Simulation summary

Task: estimate the DFT-r2SCAN result for Ta5Sb4 (No. 87).
Answer: density 12.17 g/cm³, mean nearest-neighbour distance 2.810 Å, lattice parameter a 10.32 Å, c 3.568 Å and average distance between Ta and its 12 nearest neighbours 3.055 Å
Experiment gives it a = 10.248, c = 3.546 Å (Ti5Te4 type).

Q: What does DFT-r2SCAN give for neutral Ga on the Si site in BaGa3Si (No. 107) (vs. pure elements, 45 atoms/cell)?
A: The defect formation enthalpy ΔHf is -0.44 eV.

Task: estimate the HSE03 result for AgCu7 (No. 123).
Answer: D(E) averaged from about 0.2 eV below to about 0.2 eV above EF 0.238 states/eV per atom

Task: estimate the PBEsol+D3(BJ) result for a Sb-for-Se substitution in a sheet of In2S2Se (25% Sb doping) (remark: doubtful).
Answer: work function 5.93 eV

Q: What does HISS give for the (010) surface of In2HfSiO7 (Cm) (8.8 Å film)?
A: The ionization potential is 8.55 eV.

Task: estimate the DFT-r2SCAN result for an Ag-for-Mg substitution (site 1 of 3) in Mg3CdZn4S8 (No. 156) (1 in every 9 substituted).
Answer: lattice parameter a 3.909 Å, c 25.90 Å, ⟨d⟩ from the doped site to its 4 NNs 2.500 Å and change in cell volume per atom 0.088 %

Q: What does DFT-r2SCAN give for a (001)-oriented FeZn2 surface (No. 141) (10.9 Å thick)?
A: The surface energy is 1.91 J/m^2.

Task: estimate the SOGGA result for YScNi2Zn (No. 44).
Answer: calculated band gap 0.00 eV

Q: What does DFT-HSE06 give for a neutral interstitial H atom in TaMoRh3Co3 (No. 187) (24-site supercell)?
A: The spin polarisation in the vicinity of the Fermi level is -22.76 %, the net spin magnetisation per cell is 14.47 μ_B and the maximum local spin moment is 1.861 μ_B.

Q: What does DFT-PBEsol give for CaMgSe2 (No. 38)?
A: The cell volume per atom is 27.7 Å³ per atom.

Q: What does PET-MAD-S 1.6 (machine-learned potential) give for a (001)-oriented Nb6WMo5 surface (No. 71) (6.8 Å thick)?
A: The surface energy is 2.63 J/m^2.

Q: What does r2SCAN+SOC give for a (100)-oriented Pt5Zn2Al surface (No. 55) (8.1 Å thick) (remark: doubtful: it includes the strain energy of another functional's geometry)?
A: The surface energy is 1.95 J/m^2.

Q: What does DFT-r2SCAN give for neutral Zr on the Pd site in ZrTi2PdO (No. 140) (30-site supercell)?
A: The D(E) averaged from about 0.4 eV below to about 0.4 eV above EF is 0.812 states/eV per atom.

Q: What does DFT-PBEsol give for a Cu-for-Ir substitution (14-fold site) in RuIr2NiAl4 (No. 99) (1 in every 8 substituted)?
A: The D(E) averaged from about 0.4 eV below to about 0.4 eV above EF is 0.323 states/eV per atom.

Task: estimate the HISS result for a (100)-oriented BaCrS2 surface (No. 129) (4.5 Å thick) (remark: doubtful).
Answer: CBM depth below vacuum 2.48 eV

Q: What does DFT (LDA) give for a Pb-for-Sc substitution (5-fold site) in Sc2Zn2O5 (No. 160) (1 in every 8 substituted) (remark: doubtful)?
A: The net spin magnetisation per cell is 0.125 μ_B and the maximum local spin moment is 0.027 μ_B.

Task: estimate the DFT-PBEsol result for a Cu-for-Ni substitution in Pt5NiP (No. 123) (1 in every 4 substituted) (remark: doubtful).
Answer: change in cell volume per atom 0.324 %

Task: estimate the TASK result for SnGe6Si (No. 82).
Answer: onset of the high-absorption region (α ≥ 10/μm) 1.912 eV, reflectance at 589 nm 43.16 %, optical constant n at 589 nm 4.623, optical constant k at λ = 589 nm 0.956, optical constant n at 193 nm 1.172 and optical constant k at λ = 193 nm 2.789

Task: estimate the PET-OMat-S+D3(BJ) (machine-learned potential) result for a Si-for-Ge substitution in Be2SnGeAs4 (No. 82) (1 in every 4 substituted).
Answer: substitutional energy -0.13 eV

Task: estimate the PBEsol+U result for SrNiTeO6 (No. 149).
Answer: effective mass of electrons 2.12 mₑ

Q: What does WC give for a (11-20)-oriented Ti4BiN2S surface (No. 187) (8.0 Å thick)?
A: The work function is 3.55 eV.

Task: estimate the DFT-r2SCAN result for the (100) surface of LiZnPO4 (I-4) (9.5 Å film).
Answer: calculated lowest direct bandgap 4.668 eV

Q: What does DFT (LDA) give for a Cl-for-Se substitution in Ti3Se2 (No. 139) (1 in every 10 substituted)?
A: The D(E) averaged from about 0.4 eV below to about 0.4 eV above EF is 0.643 states/eV per atom.

Task: estimate the DFT (LDA) result for a 2D form of GeSbTe3.
Answer: work function 5.12 eV

Q: What does DFT-r2SCAN give for an As-for-S substitution (next to 3 Cd and 1 Mg) in MgCdSSe (No. 6) (1 in every 8 substituted)?
A: The substitutional energy is 2.90 eV.

Q: What does DFT-r2SCAN give for La2Cu2P3 (No. 2)?
A: The lattice parameter a is 4.098 Å, the b-axis length is 7.917 Å and the c is 9.350 Å.

Task: estimate the optPBE-vdW result for LaHf2Pd9 (No. 123).
Answer: D(E) averaged from about 0.4 eV below to about 0.4 eV above EF 0.128 states/eV per atom

Q: What does PET-MAD-S 1.6 (machine-learned potential) give for Ca6Si2NF (No. 225)?
A: The cell volume per atom is 21.6 Å³ per atom.

Q: What does PET-OMAD-S (machine-learned potential) give for a (11-20)-oriented HgZn3Se4 surface (No. 156) (4.1 Å thick)?
A: The surface energy is 0.24 J/m^2.

Q: What does DFT-PBEsol give for a Bi-for-Te substitution in a sheet of TeSe2 (1 in every 12 substituted)?
A: The ionization potential is 5.21 eV.

Q: What does DFT-PBEsol give for a (110)-oriented Mg2NiAg surface (No. 225) (8.9 Å thick)?
A: The surface energy is 1.11 J/m^2.

Task: estimate the DFT-PBEsol result for HfTa5W6 (Immm).
Answer: cell volume per atom 16.7 Å³ per atom